Calculated properties

## cubic elemental rhodium (space group Fm-3m), (111) cleavage through a layer of substitutional Nb on Rh sites, 4.0 Nb atoms/nm² (1 per 4 primitive surface cells), charge-neutral supercell, cleaved between atomic layers 2.19 Å apart
DFT-r2SCAN results
remark: this method missed its lab check; r2SCAN probably overstates the clean faces' magnetism
relaxed ΔW_sep per Nb atom (bulk-to-surface E_seg, negative if embrittling): 0.35 eV
change in relaxed work of separation ΔW_sep/W_sep,0 relative to the pure crystal: 4.9 %